| formula | symmetry | system | method | electron work function [eV] | expt. |
|---|---|---|---|---|---|
| ScRuAl | P-6m2, hexagonal | (11-22)-oriented surface | DFT-r2SCAN | 3.73 | - |
| NbV3C2 | Imma, orthorhombic | (013)-oriented surface | r²SCAN+rVV10 | 4.37 | - |
| Mo13O33 | C2, monoclinic | (20-1)-oriented surface | DFT-r2SCAN | 5.28 | - |
| Sc3PN | Cmcm, orthorhombic | (011)-oriented surface | r²SCAN+rVV10 | 3.40 | - |
| Y2Ta3Ge4 | P2_1/c, monoclinic | (011)-oriented surface | DFT-r2SCAN | 3.58 | - |
| vanadium arsenide (VAs) | Cmcm, orthorhombic | (111)-oriented surface | DFT-r2SCAN | 4.79 | - |
| ZrNi3As2 | C2/m, monoclinic | (11-3)-oriented surface, treated as non-magnetic | r²SCAN+rVV10 | 4.61 | - |
| Ta4ZnB | P4/nbm | (221) surface | DFT-r2SCAN | 4.21 | - |
| CaNi2Ge2 | I4/mmm, tetragonal | (001)-oriented surface, treated as non-magnetic | r²SCAN+rVV10 | 2.49 | - |
| SrPd2In5 | Immm, orthorhombic | (103)-oriented surface | DFT-r2SCAN | 3.97 | - |
| corundum-type titanium sesquioxide | - | (11-20)-oriented surface | DFT-r2SCAN | 3.75 | Ti2O3 (R-3c): work function 3.9 eV (single crystal, (10-12) face, UHV cleaved) |
| Bi3TeS6 | P2_1/m, monoclinic | (100)-oriented surface | r²SCAN+rVV10 | 4.35 | - |
| Ta4W | I4/m, tetragonal | (110)-oriented surface | DFT-PBEsol | 3.92 | - |
| monoclinic Cu6Sn5 | - | (510)-oriented surface | DFT-r2SCAN | 4.53 | - |
| Zr5N2 | C2/c, monoclinic | (112)-oriented surface | DFT-PBEsol | 3.76 | - |
| BaPdZn | P6_3/mmc, hexagonal | (11-24)-oriented surface | DFT (LDA) | 3.00 | - |